Simulation summary

r²SCAN gives Ba3Rh3Cu2IrSn6 (F222) (remark: doubtful: the cell and its end members may not have kept one structure) a BaRhIrSn2–BaRhCuSn2 mixing energy (I-4m2 endmembers as reference) of -2.490 meV per atom.